DFT results

Compound, Symmetry, Case, Method, Remark, Result
wolfram, Im-3m, "periodically ordered alloy containing 1 Ni_W per 16 W lattice sites, neutral W15Ni cell of symmetry Pm-3m, in tension along [100], other stresses relaxed", DFT (PBEsol), -, true stress in tension at 1% strain 3.52 GPa; true stress in tension at 2.5% strain 8.36 GPa; true stress in tension at 5% strain 15.2 GPa; true stress in tension at 7.5% strain 20.6 GPa; true stress in tension at 10% strain 23.2 GPa; true stress in tension at 12.5% strain 23.6 GPa
HfC, Fm-3m, "in tension along [110], other stresses relaxed", RPBE, -, true stress in tension at 15% strain 42.9 GPa
elemental ruthenium, Fm-3m, "under a constant hydrostatic tension of 2 GPa, in tension along [100], other stresses relaxed, stress and strain counted from the hydrostatic state", r2SCAN meta-GGA, past the first instability in r2SCAN, true stress in tension at 22.5% strain 48.0 GPa; true stress in tension at 25% strain 47.7 GPa; true stress in tension at 27.5% strain 47.1 GPa; true stress in tension at 30% strain 46.4 GPa
cobalt metal, Fm-3m, "in tension along [111], other stresses relaxed", RPBE, past the first instability in PBEsol, true stress in tension at 27.5% strain 32.6 GPa; true stress in tension at 30% strain 32.2 GPa; true stress in tension at 32.5% strain 31.7 GPa
scandium trialuminide, Pm-3m, "L12 structure, in uniaxial strain normal to (100), lateral lattice held", r2SCAN meta-GGA, past the first instability in r2SCAN, true stress in tension at 15% strain 16.6 GPa; true stress in tension at 18% strain 17.4 GPa; true stress in tension at 21% strain 18.1 GPa; true stress in tension at 24% strain 18.7 GPa; true stress in tension at 27% strain 19.1 GPa; true stress in tension at 30% strain 19.2 GPa
cadmium monosulfide, P63mc, "wurtzite structure, in tension along [10-10], other stresses relaxed", RPBE, -, true stress in tension at 1% strain 0.49 GPa; true stress in tension at 2.5% strain 1.22 GPa; true stress in tension at 5% strain 2.47 GPa; true stress in tension at 7.5% strain 3.68 GPa; true stress in tension at 10% strain 4.81 GPa; true stress in tension at 12.5% strain 5.80 GPa
SiC, F-43m, "in uniaxial strain normal to (100), lateral lattice held", r2SCAN meta-GGA, past the first instability in r2SCAN, true stress in tension at 33% strain 94.7 GPa; true stress in tension at 36% strain 95.6 GPa; true stress in tension at 39% strain 94.0 GPa; true stress in tension at 42% strain 90.3 GPa
trinickel aluminide, Pm-3m, "L12 structure, in tension along [100], other stresses relaxed", r2SCAN meta-GGA, past the first instability in PBEsol, true stress in tension at 12.5% strain 22.3 GPa; true stress in tension at 15% strain 26.2 GPa; true stress in tension at 17.5% strain 29.2 GPa; true stress in tension at 20% strain 31.6 GPa; true stress in tension at 22.5% strain 33.8 GPa; true stress in tension at 25% strain 35.5 GPa
germanium, Fd-3m, "periodically ordered alloy containing 1 As_Ge per 16 Ge lattice sites, neutral Ge15As cell of symmetry F-43m, in tension along [111], other stresses relaxed", RPBE, -, true stress in tension at 15% strain 9.18 GPa; true stress in tension at 17.5% strain 9.45 GPa; true stress in tension at 18.8% strain 9.35 GPa; true stress in tension at 20% strain 8.46 GPa
stannic sulfide, P-3m1, "1T polytype, in tension along [2-1-10], other stresses relaxed", r²SCAN+rVV10, past the first instability in r2SCAN+rVV10, true stress in tension at 17.5% strain 11.0 GPa; true stress in tension at 20% strain 11.4 GPa; true stress in tension at 22.5% strain 11.8 GPa; true stress in tension at 25% strain 12.1 GPa; true stress in tension at 27.5% strain 12.2 GPa; true stress in tension at 30% strain 12.2 GPa
tungsten(IV) selenide, P63/mmc, "2H polytype, in tension along [10-10], other stresses relaxed", rev-vdW-DF2, -, true stress in tension at 1% strain 1.75 GPa; true stress in tension at 2.5% strain 4.18 GPa; true stress in tension at 5% strain 7.75 GPa; true stress in tension at 7.5% strain 10.8 GPa; true stress in tension at 10% strain 13.4 GPa; true stress in tension at 12.5% strain 15.7 GPa
molybdenum monophosphide, P-6m2, "WC-type structure, in tension along [0001], other stresses relaxed", RPBE, past the first instability in r2SCAN, true stress in tension at 17.5% strain 32.9 GPa; true stress in tension at 20% strain 35.1 GPa; true stress in tension at 22.5% strain 37.1 GPa; true stress in tension at 25% strain 39.6 GPa; true stress in tension at 27.5% strain 41.6 GPa; true stress in tension at 30% strain 43.7 GPa
InP, F-43m, "ordered alloy with Sb on 1 of 8 P sites, neutral In8P7Sb cell of symmetry F-43m, in tension along [111], other stresses relaxed", r2SCAN meta-GGA, -, true stress in tension at 1% strain 1.04 GPa; true stress in tension at 2.5% strain 2.57 GPa; true stress in tension at 5% strain 5.04 GPa; true stress in tension at 7.5% strain 7.25 GPa; true stress in tension at 10% strain 9.15 GPa; true stress in tension at 12.5% strain 10.5 GPa
PtAl2, Fm-3m, "fluorite-type structure, under a constant hydrostatic pressure of 8 GPa, in tension along [111], other stresses relaxed, stress and strain counted from the hydrostatic state", RPBE, -, true stress in tension at 1% strain 1.22 GPa; true stress in tension at 2.5% strain 2.84 GPa; true stress in tension at 5% strain 5.61 GPa; true stress in tension at 7.5% strain 8.05 GPa
titanium(III) nitride, Fm-3m, "periodically ordered alloy containing 1 Hf_Ti per 8 Ti lattice sites, neutral Ti7HfN8 cell of symmetry Fm-3m, in tension along [100], other stresses relaxed", r2SCAN meta-GGA, -, true stress in tension at 13.8% strain 33.1 GPa; true stress in tension at 15% strain 33.0 GPa; true stress in tension at 17.5% strain 32.3 GPa